crystal  space group  system  method  average outward relaxation of the first-neighbor shell around the defect [Å]  maximum host-atom displacement Δr_max [Å]
triclinic ordered CdSe₀.₅Te₀.₅  P1, no. 1  neutral Se-on-Te antisite defect (Se_{Te}) (site 1 of 3), supercell of 24 atoms  GGA-PBEsol  -0.124  0.151
monoclinic NbTe₂  -  neutral missing Te atom (V_{Te}) (site 2 of 3), supercell of 27 atoms  GGA-PBEsol  0.129  0.211
PbAlS2F  P4/mmm  neutral F vacancy, 30-atom cell  GGA-PBEsol  0.202  0.202
rock-salt LuS  -  neutral missing Lu atom (V_{Lu}), supercell of 32 atoms  GGA-PBE  -0.018  0.018
calcite-type BGaO₃  -  neutral Ga-on-B antisite defect (Ga_{B}), supercell of 40 atoms  GGA-PBE  0.276  0.287
mullite-type Al₄Bi₂O₉  -  neutral missing Al atom (V_{Al}) (6-fold site), supercell of 30 atoms  GGA-PBE  0.306  0.674
triclinic GeSi₃Sn₂  P1, no. 1  neutral missing Sn atom (V_{Sn}) (site 3 of 4), supercell of 24 atoms  GGA-PBEsol  -0.365  0.773
α-AlNaO₂  -  neutral missing Na atom (V_{Na}), supercell of 52 atoms  GGA-PBE  0.054  0.140
trigonal Ag₃BrCl₅Li₃  P3m1, no. 156  neutral missing Ag atom (V_{Ag}) (site 2 of 3), supercell of 36 atoms  GGA-PBEsol  0.030  0.282
Cd4Zn4STe7  P1  neutral Zn vacancy (site 2 of 4), 32-atom cell  GGA-PBE  0.022  0.261
tetragonal ordered Hf₀.₅Ti₀.₅O₂  I4̄m2, no. 119  neutral missing Ti atom (V_{Ti}), supercell of 30 atoms  GGA-PBE  0.193  0.381
orthorhombic O₄SiTi  Pnc2, no. 30  neutral missing Ti atom (V_{Ti}), supercell of 24 atoms  GGA-PBE  0.090  0.185
tetragonal SeTe₂Zn₃  I4̄m2, no. 119  neutral missing Te atom (V_{Te}), supercell of 30 atoms  GGA-PBEsol  -0.185  0.866
rhombohedral BiSbSnTe₄  R3m, no. 160  neutral Sb-on-Sn antisite defect (Sb_{Sn}), supercell of 28 atoms  rev-vdW-DF2  -0.035  0.042
AlGa2As3  I-4m2  neutral Ga-on-Al antisite, 54-atom cell  GGA-PBE  0.012  0.012
Mo4SSe4Te3  P3m1  neutral Se-on-S antisite, 48-atom cell  r²SCAN+D3(BJ)  0.039  0.040